Computed values

- bare Ge(100) in the p(2×2) buckled-dimer reconstruction, surface Ge atom (bonded to 3 Ge, and to O of the adsorbate; 0.6 Å below the adsorbate-free surface's top heavy atom) beside intact adsorbed hexafluoroacetylacetone (enol), areal coverage of 0.78 per square nanometer: r2SCAN ΔSCF on r2SCAN+rVV10 geometries (remark: its lab check passed, but had no case like this; a 3p hole stands in for the 3d one) Ge 3d5/2 binding energy (referenced to the vacuum level of the adsorbate-free surface, calibrated to one measured line) 34.48 eV, Ge 3d5/2 relative binding energy (substrate line set to zero) 0.68 eV, Ge 3d5/2 CLS in the initial-state approximation, relative to the substrate peak 0.46 eV, Ge 3d5/2 XPS shift due to final-state effects, measured from the substrate's own peak 0.22 eV